Simulation summary

Calculations on C3Re2Ta2 [R-3m] with DFT (r2SCAN) yield a ρ_calc of 15.74 g/cm3, an energy relative to the most stable decomposition products of 228 meV atom⁻¹, an E_coh per atom of 7.91 eV per atom and an electronic density of states at the Fermi level N(EF) of 0.38 per eV per atom.
Calculations on Bi2SSe2 [Pnma] with r2SCAN+rVV10 yield a ρ_calc of 7.33 g/cm3, an energy relative to the most stable decomposition products of 13 meV atom⁻¹ and an E_coh per atom of 3.15 eV per atom.
With r2SCAN+U, we obtain for O3ThV [Pnma] a ρ_calc of 8.69 g/cm3 and an energy relative to the most stable decomposition products of 85 meV atom⁻¹.
Calculations on BiLaO4Zn [P2_12_12_1] with r2SCAN+rVV10 yield a ρ_calc of 7.44 g/cm3, an energy relative to the most stable decomposition products of 48 meV atom⁻¹ and an E_coh per atom of 5.11 eV per atom.
Calculations on CuAl2B2 [P4/mbm] with DFT-PBEsol yield a ρ_calc of 4.55 g/cm3, an energy relative to the most stable decomposition products of 209 meV atom⁻¹ and an electronic density of states at the Fermi level N(EF) of 0.21 per eV per atom.
With DFT (r2SCAN), we obtain for CNiV [P-1] a ρ_calc of 7.06 g/cm3, an energy relative to the most stable decomposition products of 76 meV atom⁻¹, an E_coh per atom of 5.97 eV per atom and an electronic density of states at the Fermi level N(EF) of 0.73 per eV per atom.
Calculations on Hf2O6Te [I4/mmm] with r2SCAN+rVV10 yield a ρ_calc of 9.55 g/cm3, an energy relative to the most stable decomposition products of 192 meV atom⁻¹ and an E_coh per atom of 6.43 eV per atom.
Calculations on MoO12Ru2Sr4 [R-3] with DFT (r2SCAN) yield a ρ_calc of 5.77 g/cm3 and an E_coh per atom of 5.45 eV per atom.
When P3N5 (γ, Imm2) is measured, the density is 3.65 g/cm³. With DFT (r2SCAN), we obtain for P3N5 [P21/c] a ρ_calc of 3.09 g/cm3, an energy relative to the most stable decomposition products of 26 meV atom⁻¹ and an E_coh per atom of 4.66 eV per atom.
With r2SCAN+U, we obtain for AgFeF5 [C2/c] a ρ_calc of 4.39 g/cm3 and an energy relative to the most stable decomposition products of 17 meV atom⁻¹.
With r2SCAN+rVV10, we obtain for Ir2O7Ru [P2_12_12] a ρ_calc of 9.49 g/cm3, an energy relative to the most stable decomposition products of 21 meV atom⁻¹, an E_coh per atom of 5.14 eV per atom and an electronic density of states at the Fermi level N(EF) of 0.49 per eV per atom.
With DFT (r2SCAN), we obtain for LaO3Sr2 [P6_3/mmc] a ρ_calc of 5.79 g/cm3, an energy relative to the most stable decomposition products of 56 meV atom⁻¹ and an E_coh per atom of 5.64 eV per atom.
Calculations on B8O3S6 [C2] (no spin) with r2SCAN+rVV10 yield a ρ_calc of 2.27 g/cm3 and an E_coh per atom of 5.63 eV per atom.
Calculations on ZrWB3 [Cmcm] with DFT (r2SCAN) yield a ρ_calc of 8.90 g/cm3, an energy relative to the most stable decomposition products of 588 meV atom⁻¹, an E_coh per atom of 6.65 eV per atom and an electronic density of states at the Fermi level N(EF) of 0.32 per eV per atom.
With r2SCAN+rVV10, we obtain for Zr(CO3)2 (zirconium(IV) carbonate) [P31c] a ρ_calc of 2.89 g/cm3 and an E_coh per atom of 6.44 eV per atom.
With DFT (r2SCAN), we obtain for Fe3Rh2 [R-3m] a ρ_calc of 9.48 g/cm3, an energy relative to the most stable decomposition products of 60 meV atom⁻¹, an E_coh per atom of 5.13 eV per atom and an electronic density of states at the Fermi level N(EF) of 0.51 per eV per atom.
With DFT (r2SCAN), we obtain for ordered Ga0.2Al0.8N [I-4] a ρ_calc of 3.88 g/cm3, an energy relative to the most stable decomposition products of 20 meV atom⁻¹ and an E_coh per atom of 5.53 eV per atom.
With DFT (r2SCAN), we obtain for O5PtZn3 [Pca2_1] a ρ_calc of 7.62 g/cm3, an energy relative to the most stable decomposition products of 126 meV atom⁻¹ and an E_coh per atom of 3.90 eV per atom.
With DFT-PBEsol, we obtain for CrLi3N8Ti4 [C2/m] a ρ_calc of 4.41 g/cm3, an energy relative to the most stable decomposition products of 143 meV atom⁻¹ and an electronic density of states at the Fermi level N(EF) of 0.23 per eV per atom.
Calculations on AuHf2V [Pmma] with DFT (r2SCAN) yield a ρ_calc of 13.12 g/cm3, an energy relative to the most stable decomposition products of 143 meV atom⁻¹, an E_coh per atom of 5.41 eV per atom and an electronic density of states at the Fermi level N(EF) of 0.58 per eV per atom.
Calculations on O7SrW2 [P-1] with DFT (r2SCAN) yield a ρ_calc of 6.68 g/cm3, an energy relative to the most stable decomposition products of 24 meV atom⁻¹ and an E_coh per atom of 6.40 eV per atom.
Calculations on NiO5V2 [Cmcm] with r2SCAN+U yield a ρ_calc of 4.55 g/cm3 and an energy relative to the most stable decomposition products of 44 meV atom⁻¹.
Calculations on BiGaZr5 [P2_1/m] with DFT (r2SCAN) yield a ρ_calc of 7.72 g/cm3, an energy relative to the most stable decomposition products of 59 meV atom⁻¹, an E_coh per atom of 5.19 eV per atom and an electronic density of states at the Fermi level N(EF) of 0.68 per eV per atom.
With DFT (r2SCAN), we obtain for Ba2PdMoTe4 [P-1] a ρ_calc of 6.13 g/cm3, an energy relative to the most stable decomposition products of 70 meV atom⁻¹, an E_coh per atom of 4.02 eV per atom and an electronic density of states at the Fermi level N(EF) of 0.31 per eV per atom.